Computed values

When one Ar atom captured by the Ni monovacancy in trigonal Al3Ni2 [#164] (Ar with 6 Al and 1 Ni neighbors, host Al shifted off the regular lattice positions) is calculated with r2SCAN+rVV10 on rescaled r2SCAN geometries (remark: not checked against measurements), the binding energy E_b between the vacancy and the Ar interstitial (zero-point vibrations omitted, positive if binding is favourable) is 1.45 eV and the Ar–vacancy binding energy (relative to interstitial Ar, positive for attraction, with r2SCAN ZPE correction) is 1.47 eV.